DFT results

Within r2SCAN, the rhombohedral GeSb2Se4 (10-11) surface (R-3m) (film 10.6 angstroms in thickness) (remark: doubtful: it includes the strain energy of another functional's geometry) is found to have an E_surf of 0.0 J/m2.

the tetragonal TiNiCu (110) surface (I4mm) (film 8.9 angstroms in thickness) was studied in EAM (force field), where its E_surf equals 1.6 J/m2.

Within LDA, the (010) surface of TiAl2 (Cmmm) (12.0 Å film) is found to have an E_surf of 1.8 J/m2.

The (11-20) surface of InAl3N4 (P3m1) (6.4 Å film) was studied in LDA (remark: doubtful: it includes the strain energy of another functional's geometry), where its E_surf equals 1.9 J/m2.

Within PBE, the orthorhombic TaNbO5 (100) surface (Pmn2_1) (film 3.8 angstroms in thickness) (remark: doubtful: it includes the strain energy of another functional's geometry) is found to have an E_surf of 0.5 J/m2.

the monoclinic TiPdSi2 (010) surface (P2_1/m) (film 5.3 angstroms in thickness) was studied in r2SCAN, where its E_surf equals 1.4 J/m2.

Within PBEsol, the (0001) surface of dhcp Pd (P63/mmc) (11.3 Å film) is found to have an E_surf of 1.7 J/m2. Measurements on Pd (fcc, Fm-3m) find a mean surface energy of 2.1 J/m².

Within EAM (force field), the monoclinic TiTa2W3 (100) surface (P2/m) (film 5.6 angstroms in thickness) is found to have an E_surf of 2.8 J/m2.

Within LDA, the rhombohedral In2Ga2AlAs5 (11-20) surface (R3m) (film 6.3 angstroms in thickness) (remark: doubtful: it includes the strain energy of another functional's geometry) is found to have an E_surf of 0.8 J/m2.

the orthorhombic PdNiSi2 (010) surface (Pmc2_1) (film 17.5 angstroms in thickness) was studied in PET-OMat-S (machine-learned potential), where its E_surf equals 1.5 J/m2.

the trigonal SiC2 (11-20) surface (P-3m1) (film 7.3 angstroms in thickness) was studied in WC (remark: doubtful: it includes the strain energy of another functional's geometry), where its E_surf equals 2.1 J/m2.

Within PET-OMat-S (machine-learned potential), the tetragonal MgGaN (100) surface (P4/nmm) (film 4.8 angstroms in thickness) is found to have an E_surf of 1.2 J/m2.